Computed values

With r2SCAN, we obtain for Mo3B4 (Immm) a shear modulus of 192 GPa and an elastic modulus (E) of 480 GPa. Calculations on Y$_2$In (P6$_3$/mmc, No. 194) with r²SCAN+rVV10 yield a B$_0$ of 58 GPa. With r²SCAN+rVV10, we obtain for ordered HgSe$_{0.5}$S$_{0.5}$ (P3m1, No. 156) a cell volume per atom of 27.3 Å3/atom. Calculations on Si$_2$Se (Cmcm, No. 63) with an optimally tuned hybrid (PBE-based, with a spin-orbit correction) yield a calculated lowest direct band gap minus fundamental band gap from the optimally tuned hybrid of 0.00 eV. Calculations on Sc$_2$Ti$_2$O$_7$ (Fd$\bar{3}$m, No. 227) with r2SCAN yield an E$_f$ of -3.48 eV/atom. With r2SCAN, we obtain for CaPbTe$_2$ (R$\bar{3}$m, No. 166) (temperature: 300) a max. principal κ$_L$ (300 K, BTE, r2SCAN) of 1.41 W/mK, an isotropic average of the lattice thermal conductivity tensor at 300 K without isotopic disorder (phonon Boltzmann equation, r2SCAN meta-GGA) of 1.39 W/mK, a Γ$_{4ph}$/Γ$_{total}$ of heat-carrying phonons at 300 K (r2SCAN, BTE) of 15.5 %, a cutoff MFP giving half of the total lattice thermal conductivity at 300 K by the BTE with the r2SCAN meta-GGA of 15.5 nm, a lattice thermal conductivity along the a axis at 300 K from the Boltzmann transport equation with r2SCAN of 1.37 W/mK and a phonon thermal conductivity along b at 300 K from r²SCAN Boltzmann transport calculations of 1.37 W/mK. With r2SCAN, we obtain for the (015) surface of TiMo3 (Immm) an E$_{vac}$ − E$_F$ of 3.94 eV. Calculations on pyrochlore Lu$_2$V$_2$O$_7$ with r²SCAN+U, with HSE06's ε∞ yield a static dielectric constant of 150.4. Calculations on BiIrS (P2$_1$3, No. 198) with r2SCAN yield a calculated density of 12.15 g/cm³, a formation energy with respect to competing phases of -29 meV/atom and an E$_{coh}$ per atom of 4.44 eV/atom. In experiments on BiIrS (P213), the density is 12.41 g/cm³ (pyrite type, 298 K, ordered, X-ray density). Calculations on hafnium silicon telluride (P4/nmm, No. 129) with optB86b-vdW yield a net magnetization of 0.00 μB per atom. Calculations on NaSrGaF6 (P212121) with r2SCAN yield a cell volume per atom of 14.1 Å3/atom. Calculations on copper(I) tetracyanoborate (P$\bar{4}$3m, No. 215) with HSE06 yield an E$_f$ of 0.24 eV/atom. Calculations on Ta$_5$Ga$_3$ (I4/mcm, No. 140) with r2SCAN yield a B$_0$ of 199 GPa. Calculations on NaTl3Th2Te6 (C2/m) (wavelength: 380, thickness: 500, diameter: 5, bias: 0, gap: HSE06, bands: semilocal) with a photodiode's simulation (drift-diffusion, with HSE06's gap and AMSET on r²SCAN's bands) yield a photodiode 3 dB bandwidth of 8.56 GHz, a quantum efficiency under 380 nm illumination of 100 %, a η × f$_{3dB}$ of 8.56 GHz and a saturation photocurrent per unit area of 1000.1 A/cm². Calculations on BaIr$_2$B$_2$ (I4/mmm, No. 139) with a learned potential, harmonic, on a structure that the potential relaxed and DFT didn't yield a MLIP-predicted lowest ω$_{opt}$(Γ) (< 0 if imaginary) of 81 cm^-1, an ω$_{max}$(Γ) (MLIP, no LO-TO splitting) of 586 cm^-1, a MLIP-predicted frequency of the softest cell-doubling mode (negative for an unstable mode) of 42 cm^-1, a largest imaginary phonon frequency from a machine-learning potential (given as negative, 0 if none) of 0 cm^-1, a phonon ω$_{max}$ (MLIP) of 679 cm^-1 and an average phonon frequency from a machine-learning interatomic potential of 286 cm^-1. Calculations on CuGeON (Pmc2$_1$, No. 26) with r²SCAN+rVV10 yield a maximum acousto-optic figure of merit M$_2$ for longitudinal waves of 21.82 10⁻¹⁵ s³/kg, a maximum Brillouin figure of merit n⁷p²/(ρv) of 381 10⁻⁹ m² s/kg, a pressure derivative of the average refractive index (dn/dP) of 9.10 10⁻³ per GPa and a highest photoelastic stress coefficient of 15 per TPa. Calculations on CdGaSbS (R3m, No. 160) with r²SCAN+rVV10 yield a cell volume per atom of 26.8 Å3/atom. With r²SCAN+rVV10, we obtain for ordered ZnTe$_{0.5}$S$_{0.5}$ (Cm, No. 8) a cell volume per atom of 23.4 Å3/atom. Calculations on ordered MgGe$_{0.5}$Si$_{0.5}$N$_2$ (Pc, No. 7) with r²SCAN+rVV10 with independent particles and HSE06's gap, at long wavelengths yield a zero-frequency birefringence at the independent-particle level of 0.020 and a zero-frequency IPA refractive index n(0) of 2.03. Calculations on CuHg$_2$AlTe$_4$ (Pmn2$_1$, No. 31) with HSE06 yield a calculated direct band gap of 0.95 eV. With r2SCAN, we obtain for V$_3$W$_3$Si$_2$ (R32, No. 155) a calculated VBM–CBM gap of 0.00 eV. Calculations on NbWMo (Fmm2) with r²SCAN, with independent particles yield an optical constant k of the film at 193 nm of 3.28, a film n at 193 nm of 1.16 and a thickness for OD 3 at 193 nm of 33 nm. With DD-r²SCANH with spin-orbit coupling, we obtain for SrGe$_4$O$_9$ (P321, No. 150) a calculated VBM–CBM gap of 6.97 eV. With r2SCAN, we obtain for Zr3NbC4 (Cmmm) a net magnetization of 0.00 μB per atom.